Computed values

We ran MS-PBEl on Ag2ZrHf (space group Cmm2, no. 35) and found that its calculated energy band gap is 0.0 eV. We ran r2SCAN meta-GGA on the (110) surface plane of Zn2AuNi3 (space group P4/mmm, no. 123) (t_film = 5.9 Å) and found that its mean NN distance is 2.446 Å, its vertical distance between the film's topmost and bottommost nuclei is 4.176 Å and its minimum atomic pair distance r_min is 2.356 Å.